Hf2GaZn3 (R-3m)
functional: DFT (PBEsol)
enthalpy of formation: -0.33 eV/atom

RbIrS2 (R-3m)
functional: WC
enthalpy of formation: -0.75 eV/atom

Sc6ZnHg2Al3 (Cmmm)
functional: DFT (PBEsol)
enthalpy of formation: -0.47 eV/atom

Ca6TiS8 (Fm-3m)
functional: DFT (PBEsol)
remark: doubtful
electron effective mass m*: 1.25 mₑ

rhombohedral O₂SrTl₂ (R3̄m, #166)
functional: r2SCAN+D3(BJ)
remark: doubtful
hole effective mass (harmonic mean over directions): 0.692 mₑ

trigonal CNNb₄ (P3̄m1, #164)
functional: hybrid DFT (HSE06)
DOS within ~0.2 eV of E_F: 0.334 states/eV per atom
modulus of rigidity (Hill average): 131.0 GPa
Young's modulus (Voigt–Reuss–Hill average): 335.7 GPa
elastic modulus C11: 459.2 GPa
elastic modulus C12: 153.6 GPa
elastic modulus C13: 154.8 GPa

trigonal Be₂KLiSb₂ (P3̄m1, #164), same cell size and shape as KLiBe₂As₂
functional: DFT (PBEsol)
DOS within ~0.2 eV of E_F: 0.088 states/eV per atom

rhombohedral Ba₃Lu₄O₉ (R32, #155), shear strain of +3.6% between the [112̄0] and [11̄00] directions
functional: DFT (r2SCAN)
lowest zone-center optical phonon frequency (negative if imaginary): 24.47 1/cm
average high-frequency dielectric constant: 4.027
n_∞ (orientational average): 2.007

orthorhombic Nb₂Pd (Fmmm, #69), (100) plane strained biaxially by -0.5%
functional: hybrid DFT (HSE06)
lowest zone-center optical phonon frequency (negative if imaginary): 87.17 1/cm

rhombohedral N₂SiZn (R3̄m, #166)
functional: optB88-vdW
remark: doubtful: it includes the strain energy of another functional's geometry
enthalpy of formation: -0.64 eV/atom

tetragonal Au₂BaCdGa (I4̄m2, #119)
functional: MS-PBEl
average volume per atom: 24.6 Å3/atom

hexagonal AuBCa (P6̄m2, #187)
functional: DFT (PBEsol)
remark: doubtful
mean magnitude of the group velocity on the Fermi surface: 5.591 10⁵ m/s
ρλ along the c-axis: 18.57 10⁻¹⁶ Ω m²